First-principles data

Ca6PtSb2 (P-62m, hexagonal) was studied in r2SCAN+rVV10, where its bulk over shear modulus equals 2.03, its longitudinal sound speed equals 4.10 km/s, its transverse sound speed equals 2.24 km/s and its mean sound speed equals 2.49 km/s.
PdAuO2 (P63/mmc, hexagonal) was studied in r²SCAN (remark: metallic, and in good metals electrons carry most of the heat), where its bulk over shear modulus equals 5.98, its transverse sound speed equals 1.61 km/s, its mean sound speed equals 1.82 km/s, its Debye temperature equals 228 K and its minimum lattice thermal conductivity equals 0.74 W/(m K).
ScTaMn4 (R3m, rhombohedral) was studied in r²SCAN, where its bulk over shear modulus equals 0.90.
Within r²SCAN, Sr2Cu4SnSb3 (P-4m2) is found to have a bulk over shear modulus of 3.04.
Within r²SCAN, SrPd2SbAs (P4/nmm) is found to have a bulk over shear modulus of 4.34.
Within r²SCAN, MoPt6Ag (P4/mmm, tetragonal) (remark: metallic, and in good metals electrons carry most of the heat) is found to have a bulk over shear modulus of 2.84, a longitudinal sound speed of 4.43 km/s, a transverse sound speed of 2.17 km/s, a mean sound speed of 2.43 km/s, a Debye temperature of 291 K and a minimum lattice thermal conductivity of 0.79 W/(m K).
Within r²SCAN, LaNi2GeSb (P4/nmm, tetragonal) is found to have a bulk over shear modulus of 3.16, a transverse sound speed of 2.11 km/s, a mean sound speed of 2.37 km/s and a Debye temperature of 266 K.
Ti2NbMo (F-43m, cubic) was studied in r²SCAN, where its bulk over shear modulus equals 6.03.